First-principles data

A Ni dopant on a Ti site (NiTi) in rutile (titanium dioxide) (charge -2, spin 1, about D2h symmetry, nucleus: Ti with 6 O at 1.87 to 2.01 Å, 2.9 Å from the atom with the most spin, mean of 2 alike) was studied in r²SCAN on HSE06 geometries (remark: hardly checked against measurements for such a metal; in a test radical the isotropic part was over 25% off the all-electron value), where its isotropic ⁴⁷Ti hyperfine coupling a equals 0.46 MHz and its axial ⁴⁷Ti hyperfine coupling b (A∥ = a + 2b) equals -0.16 MHz. Within HSE06, an Os dopant on a Ti site (OsTi) in tetragonal strontium titanate (charge +2, spin 1, about C1 symmetry, nucleus: Ti with 6 O at 1.88 to 2.01 Å, 3.94 Å from the atom with the most spin) (remark: hardly checked against measurements for such a metal; some of the distortion may be the host's own) is found to have an isotropic ⁴⁷Ti hyperfine coupling a of 0.81 MHz and an axial ⁴⁷Ti hyperfine coupling b (A∥ = a + 2b) of -0.03 MHz.